First-principles data

r2SCAN predicts that Ti₃PdZn₆ in P2₁/m has a shortest Pd–Zn distance of 2.61 Å, a nearest-neighbour Zn–Zn distance of 2.64 Å and a shortest Ti–Zn distance of 2.70 Å. r2SCAN predicts that Na2MnNp2S6 in C2/m has a shortest Mn–S distance of 2.57 Å, a shortest Np–S distance of 2.69 Å and a shortest Na–S distance of 2.89 Å. r2SCAN+U predicts that RbCrMoF₆ in C2/c has a shortest Cr–F distance of 2.01 Å, a shortest Mo–F distance of 2.03 Å and a shortest Rb–F distance of 2.77 Å. r2SCAN gives La₂Pt₄Ge₃P in P4̄m2 a shortest Pt–Ge distance of 2.47 Å, a shortest Pt–P distance of 2.47 Å and a shortest La–Ge distance of 3.25 Å. r2SCAN+rVV10 predicts that Te₂Se in P6₃/mmc has a nearest-neighbour Te–Te distance of 3.02 Å and a shortest Te–Se distance of 3.09 Å. r2SCAN+rVV10 predicts that C18H15BrF3NO in P1 has a shortest H–N distance of 1.02 Å, a shortest C–H distance of 1.08 Å, a shortest C–O distance of 1.23 Å, a nearest-neighbour C–C distance of 1.33 Å, a shortest C–F distance of 1.34 Å and a shortest C–Br distance of 1.90 Å. r2SCAN+rVV10 gives P₄O₇S in P1̄ a shortest P–O distance of 1.45 Å and a shortest P–S distance of 1.88 Å. r2SCAN gives Sc4Al3Sn in Pmm2 a nearest-neighbour Al–Al distance of 2.60 Å, a shortest Al–Sn distance of 2.71 Å, a shortest Sc–Al distance of 2.90 Å and a shortest Sc–Sn distance of 2.94 Å. r2SCAN predicts that Ba₃SrRh₂O₉ in P3̄m1 has a shortest Rh–O distance of 1.89 Å, a shortest Sr–O distance of 2.34 Å and a shortest Ba–O distance of 2.88 Å. r2SCAN gives BaZnGe in P6₃/mmc a shortest Zn–Ge distance of 2.55 Å, a shortest Ba–Ge distance of 3.53 Å and a shortest Ba–Zn distance of 3.53 Å. r2SCAN gives Pt₄Sn₁₂Bi in Im3̄ a shortest Pt–Sn distance of 2.67 Å and a shortest Sn–Bi distance of 3.51 Å. r2SCAN gives CaLa2ThN4 in I4/mmm a shortest Th–N distance of 2.41 Å, a shortest Ca–N distance of 2.58 Å and a shortest La–N distance of 2.59 Å. r2SCAN+rVV10 gives AgSnP2Se6 in C2 a shortest P–Se distance of 2.19 Å, a shortest Ag–Se distance of 2.83 Å and a shortest Sn–Se distance of 2.86 Å. r2SCAN+rVV10 gives Rb₂PoAt₆ in I4/m a shortest Po–At distance of 3.11 Å and a shortest Rb–At distance of 3.86 Å. r2SCAN gives Am(BF₄)₂ in C2/m a shortest B–F distance of 1.39 Å and a shortest Am–F distance of 2.58 Å. r2SCAN+rVV10 gives C₅H₉NO₃S in P1̄ a shortest H–O distance of 0.99 Å, a shortest C–H distance of 1.09 Å, a shortest C–O distance of 1.21 Å, a shortest C–N distance of 1.29 Å and a shortest C–S distance of 1.74 Å.